A (10-10)-oriented surface of Pb4Cd2Se5Te (space group #164) (11.0 Å thick film) was studied in r2SCAN, where its surface energy equals 0.40 J/m2. A (11-20)-oriented surface of Sc4PtNi3 (space group #166) (8.9 Å thick film) was studied in PBEsol, where its surface energy equals 1.41 J/m2. Within SevenNet-l3i5 (machine-learned potential), a (11-20)-oriented surface of BaAuO2 (space group #166) (6.3 Å thick film) is found to have a surface energy of 0.41 J/m2. A (110)-oriented surface of SnGeO4 (space group #109) (9.2 Å thick film) was studied in optB88-vdW, where its surface energy equals 1.13 J/m2. Within PET-OMat-S (machine-learned potential), a (11-20)-oriented surface of SrRuGe3 (space group #194) (6.1 Å thick film) is found to have a surface energy of 0.66 J/m2. A (10-10)-oriented surface of CaY2Cu6 (space group #191) (12.5 Å thick film) was studied in HSE06 (remark: doubtful: it includes the strain energy of another functional's geometry), where its surface energy equals 1.20 J/m2. The (100) surface of SrAu2ZnSn (space group I-4m2) (8.8 Å film) was studied in SG4 (remark: doubtful: it includes the strain energy of another functional's geometry), where its surface energy equals 0.86 J/m2. Within PET-OMat-S (machine-learned potential), a (11-20)-oriented surface of Ge5S2Se2Te (space group #160) (5.9 Å thick film) is found to have a surface energy of 0.32 J/m2.